Calculated properties

With DFT-PBEsol, we obtain for rhombohedral Zr2WTa3 (space group R-3m) a volume of 19.3 Å³/atom.
Calculations on WPt2Cu (space group P4/mmm) with DFT-r2SCAN yield a volume of 14.4 Å³/atom.